First-principles data

## RbRuF6 (space group R-3m)
PBEsol0 results
max. atomic spin moment m_s: 2.254 μB

## Y2CoWO6 (space group #148)
hybrid DFT (HSE06) results
max. atomic spin moment m_s: 2.020 μB

## La6IrO12 (space group #148), (0001)-plane biaxial strain: +1%
hybrid DFT (HSE06) results
remark: doubtful: the run may have ended in a false, metastable or unconverged electronic or spin state
max. atomic spin moment m_s: 0.610 μB
median optical transition energy: 6.482 eV

## Rb3MnO4 (space group #121)
TPSS results
max. atomic spin moment m_s: 1.572 μB